Simulation summary

compound  space group  system  method  remark  result
gaseous ZnMe(nBu)  -  name: butyl(methyl)zinc  binary-encounter-Bethe (BEB) theory on G0W0 levels//ωB97X-D3(BJ)  not checked against measurements  electron-impact ionization rate constant (Maxwellian EEDF, Te = 2 eV) 4.4e-16 m³/s; electron-impact ionization rate constant (Maxwellian EEDF, Te = 3 eV) 3.6e-15 m³/s; electron-impact ionization rate constant (Maxwellian EEDF, Te = 5 eV) 2.4e-14 m³/s; electron-impact ionization rate constant (Maxwellian EEDF, Te = 10 eV) 1.2e-13 m³/s
reaction WH2Cp2(g) + 20 O3(g) → W(s) + 10 CO2(g) + 6 H2(g) + 20 O2(g)  -  -  ωB97M-V with measured sublimation enthalpies  this method missed its lab check  ΔH(298 K) of reaction -80.62 eV
gaseous Hf(OMe)4(PH3)  -  name: tetramethoxo(phosphine)hafnium  binary-encounter-Bethe (BEB) theory on G0W0 levels//ωB97X-D3(BJ)  not checked against measurements  total electron-impact ionization cross section at 10 eV 0.113 Å²; total electron-impact ionization cross section at 12 eV 1.48 Å²; total electron-impact ionization cross section at 15 eV 4.17 Å²; total electron-impact ionization cross section at 20 eV 10.8 Å²; total electron-impact ionization cross section at 30 eV 20.0 Å²; total electron-impact ionization cross section at 50 eV 27.8 Å²
HF-mediated cleavage, with HCl, of the Si–O bond in the SiO_xN_y cluster Si(NH2)2(OH)–OSiH3 in aqueous solution  -  with 3 extra water molecules treated explicitly, 1 mol L⁻¹ preassembled etchant, via an associative pathway  ωB97M-V/SMD//B3LYP-D4  this method missed its lab check  ΔE(IM3, adduct) relative to separated reactants -198.9 kJ mol⁻¹; electronic energy of the fourth transition state relative to the separated reactants (Si-O forms) -174.8 kJ/mol; ΔE(INT4, adduct) vs. separated reactants -200.7 kJ mol⁻¹; TS5 (H transfer) ΔEel vs. infinitely separated reactants -181.6 kJ mol⁻¹; electronic energy of the fifth intermediate (adduct) relative to the separated reactants -181.1 kJ mol⁻¹; electronic energy of the sixth transition state relative to the separated reactants (H transfer) -173.2 kJ/mol
oxygen-vacancy–fluorine complex near the interface of an amorphous HfO2 film on amorphous In3GaZn2O8  -  within non-crystalline In3GaZn2O8, 0.5 Å from interface no. 2  DFT (r2SCAN)  one site in one model; the defect moves or rebonds away from this site; a lower structure may be missing; not checked against measurements  Eb (positive if bound) vs. interstitial F 5.4 Å into amorphous In3GaZn2O8, EF at the valence band maximum of amorphous In3GaZn2O8 1.34 eV
reaction Zr(CH3O)(MeCp)2(CH3)* → Zr(CH3O)(MeCp)(CH3)* + (MeCp)* on Si-terminated ZrSi2(021) (axes c < a < b)  -  -  harmonic transition-state theory on rev-vdW-DF2  this method missed its lab check on barriers; the saddle is mainly another motion than the bond's breaking  log10(k1/s⁻¹), forward step, T = 200 °C -6.6; log10(k1/s⁻¹), forward step, T = 300 °C -3.4; log10(k1/s⁻¹), forward step, T = 400 °C -1.2; log10 of the site-normalized backward rate constant in s⁻¹ at unit coverages, 300 °C -9.8; reactive sticking coefficient at 300 °C (log10) -11.0
La2O3 (0001) (hexagonal, hydroxylated, 10.0 OH/nm²)  -  reaction O-AlMe2* + H2O → O-AlMe(OH)* + CH4 (co-reactant's ligand exchange; following O-H* + AlMe3 → O-AlMe2* + CH4; the grafted Al is bonded to one O and one OH of the surface), cell cross-section 1.20 nm² parallel to the surface  RPBE//r2SCAN+rVV10  not checked against measurements  adsorption energy before reaction (negative if bound) -0.38 eV; overall reaction energy, from separated reactants to separated products -1.59 eV; reaction energy from separated reactants to separated products, best site found -1.84 eV; reaction energy from separated reactants to adsorbed products, before desorption -1.49 eV; desorption energy of the gas-phase product -0.10 eV
monoclinic ZrO2  -  substitutional Au impurity at the Zr site, N↑ − N↓ equivalent to 0 μB at q = -1 and 1 μB at q = -2  hybrid DFT (HSE06)  such energies were too low in their lab check  photon energy of vertical emission on electron capture at charge -1, if radiative 0.64 eV; vertical photoionization energy for electron emission from charge state -2 3.30 eV
diamond (C)  -  complex of substitutional Be and substitutional Sn, charge +1, spin 1/2, about Cs symmetry, nucleus: Be with 6 C at 1.67 to 1.85 Å and 1 Sn at 2.08 Å, part of the defect, 3.55 Å from the atom with the most spin  DD-PBE0 on HSE06 geometries  -  ⁹Be isotropic hyperfine interaction constant a 0.91 MHz; ⁹Be dipolar HFC constant A_dip (A∥ = A_iso + 2A_dip) -0.91 MHz; CQ(⁹Be) 1.24 MHz; site spin magnetisation (Voronoi-cell integration) 0.022 electrons
Q³ α-cristobalite SiO2(101) surface (4.9 SiOH nm⁻²)  -  band of the Si-O stretch of OH bonded to Si (mixed with the motion of the slab's own bonds; 3 modes per cell) at the reacting site after the step O-H* + SiMe3(NMe2) → O-SiMe3* + HNMe2, cell covering 1.6 square nanometres  HSE06-D3(BJ)  the product may have lower forms  average interatomic distance in the bonds that stretch 1.621 Å
reaction Co(acac)2(g) + 2 SiHCl3(g) + 3 H2(g) → CoSi2(s) + 2 CH3CCC(CH3)O(g) + 6 HCl(g) + 2 H2O(g)  -  acac: acetylacetonate  RPBE//rev-vdW-DF2  this method missed its lab check, putting depositions too far uphill  ΔE_rxn (electronic) 5.74 eV; ΔG_rxn (200 °C, each gas at 1 bar) 2.26 eV; ΔG_rxn (300 °C, each gas at 1 bar) 1.54 eV; ΔG_rxn (400 °C, each gas at 1 bar) 0.83 eV
theta-Al2O3  C2/m  Ta migration by the interstitial mechanism, path: the lowest for long-range travel along one line, charge +2  DD-r2SCAN  a rival form or path lies close; the supercell may bias an open shell's anisotropy; not checked against measurements  strain derivative of the migration barrier for biaxial strain in the (001) plane (tensile positive) 6 meV/%; dE_m/dε (uniaxial stress ∥ [100], tensile ε > 0) -58 meV/%
complexation equilibrium [Mn(C2O4)(H2O)4](aq) + C2O4²⁻(aq) ⇌ [Mn(C2O4)2(H2O)2]²⁻(aq) + 2 H2O  -  ligand, in any protonation state: oxalate  r2SCAN-D4/SMD//B3LYP-D4 with no outer waters  the same calculation in ωB97M-V/SMD missed its lab check; the method's mean absolute error on like measurements is 10.1 log units  log10 of the association constant at 25 °C 8.6
Mo  Im-3m  freestanding (111) thin film (t = 1.18 nm), 13 layers of atoms, upper face decorated with ordered hydrogen adatoms (5.8 nm⁻²), J ∥ [10-1], T = 300 K  PBEsol on rescaled r2SCAN geometries  not checked against measurements  ballistic electrical conductance per unit transverse length 7.29 G₀/nm; ballistic conductance normalised to cross-sectional area 0.481 ×10¹⁵ S/m²; ballistic conductance per unit area relative to bulk 0.389; conductivity relative to bulk at the same constant relaxation time 0.123; G_bal/G_bal,clean along the same crystal direction 0.945
ordered In0.5Al0.5P  P-4m2  substitutional W impurity at the In site, using elemental reference phases for the atomic chemical potentials  hybrid DFT (HSE06)  a hybrid suits this metal reservoir poorly; not checked against measurements  formation energy with the Fermi level at midgap 2.88 eV; lowest-formation-energy charge state at midgap 1 e; E_f(q = +2, EF = E_VBM) 1.65 eV; E_f(q = +1, EF = E_VBM) 1.74 eV; E_f(q = 0, EF = E_VBM) 3.07 eV; E_f(q = -1, EF = E_VBM) 4.99 eV
the gas-phase ion-pair formation e⁻ + La(OH)(OiPr)2 → La(OiPr)2⁺ + OH⁻ + e⁻  -  -  r2SCAN-D4//ωB97X-D3(BJ)  not checked against measurements  thermochemical reaction threshold ΔE(0 K) 8.02 eV
aluminum diffusion along the Σ11 (113)[1-10] symmetric tilt grain boundary in face-centered cubic iridium  -  -  DFT (r2SCAN)  this method missed its lab check  [1-10] diffusion activation energy, migration plus any defect formation 2.64 eV; [33-2] diffusion activation energy, migration plus any defect formation 3.81 eV; activation energy difference relative to bulk diffusion, along the easiest direction -1.47 eV; difference between grain-boundary and bulk activation energies plus segregation energy (lowest-barrier direction) -1.68 eV
zinc-blende Si0.5Ge0.5  -  complex of a substitutional Ga impurity at the Si site and an interstitial O atom, an ordered alloy, charge -1, Cs symmetry, local vibrational mode: the highest of 3, mainly a stretch of Si-O  DFT (r2SCAN)  -  fraction of the mode's kinetic energy localized on the defect's O atom 0.76; fraction of the mode's kinetic energy on a Si atom 1.61 Å from the defect's O atom 0.23; vibration angle of the defect's O atom from a ⟨111⟩ direction 8 degrees
reaction Rh(cod)(Cp)* → Rh(cyclo[CCH2CH2CHCHCH2CH2CH])(Cp)* + H* on Rh(211) precovered with 11.2 H per nm²  -  1.78 nm² cell, cod: 1,5-cyclooctadiene  harmonic transition-state theory on RPBE//rev-vdW-DF2  the barrier may be too high, as the path starts above the reactants' lowest state; may be too fast, as any rise to the separated fragments isn't counted  log10 of the reactive uptake coefficient at 300 °C, excluding site blocking by the layer -26.1
ZnInGaO4  R3m  substitutional Br impurity at the O site, 1 × 10²⁰ cm⁻³ defects of charge +1 on oxygen sites surrounded by 1 Ga and 3 Zn, ordered structural model, phonon scattering by carriers ignored, mean over crystal directions  PBEsol (partly with r2SCAN force constants) + T-matrix and Boltzmann transport  the same calculation in r2SCAN missed its lab check on dopants that give free carriers; the defect's scattering is probably a little low; the real, disordered material conducts heat much less well  lattice thermal conductivity at 300 K with a boundary scattering length of 20 nm 4.62 W/(m K); lattice thermal conductivity at 300 K with a boundary scattering length of 100 nm 7.42 W/(m K); lattice thermal conductivity at 300 K with a boundary scattering length of 1000 nm 12.0 W/(m K)
gas-phase reaction Mg(hmds)2 → Mg(hmds) + hmds  -  hmds: bis(trimethylsilyl)amido  a collision-limit estimate on r2SCAN-D4//PBE0-D3(BJ)  not checked against measurements  log10 k∞ (s⁻¹), upper bound, 200 °C -22.8; log10 k∞ (s⁻¹), upper bound, 300 °C -15.2; log10 k∞ (s⁻¹), upper bound, 400 °C -9.9
wurtzite ZnO  P63mc  S on O's site next to a vacancy of Zn, in its lowest form at each charge  hybrid DFT (HSE06)  not checked against measurements  algebraically smallest eigenvalue of Pij, the elastic dipole tensor, in the -2 charge state with EF at the valence-band edge (positive if the crystal expands) 6.0 eV; intermediate principal double-force moment of the defect (elastic dipole, positive = expansive), charge -2, Fermi level at the top of the valence band 7.3 eV; most positive principal value of the elastic dipole tensor for charge state -2, Fermi level pinned at the VBM (positive for an expansive defect) 8.1 eV
tetragonal rutile SnO2  -  complex of a substitutional In impurity at the Sn site and a substitutional In impurity at the Sn site, charge -1, spin 1/2, about Cs symmetry, nucleus: In with 6 O at 2.06 to 2.21 Å, part of the defect, 2.21 Å from the atom with the most spin  hybrid DFT (HSE06)  -  NQCC of ¹¹⁵In -108 MHz; EFG asymmetry parameter η 0.83; site spin magnetisation (Voronoi-cell integration) -0.004 electrons; s-projected spin magnetization within the atom's PAW sphere -0.003 electrons; p-projected spin magnetization within the atom's PAW sphere -0.005 electrons; d-orbital spin population in the atom's PAW sphere -0.001 electrons
GaN  -  complex of a substitutional B impurity at the Ga site and a substitutional Cd impurity at the Ga site, charge 0, spin 1/2, about C1 symmetry, nucleus: Ga with 4 N at 1.94 to 2.00 Å, 3.28 Å from the atom with the most spin  hybrid DFT (HSE06)  the isotropic part lacks core polarization  ⁶⁹Ga A-tensor eigenvalue of least magnitude -12.0 MHz; middle principal value of A(⁶⁹Ga) by magnitude -13.2 MHz; ⁶⁹Ga A-tensor eigenvalue of largest magnitude -13.8 MHz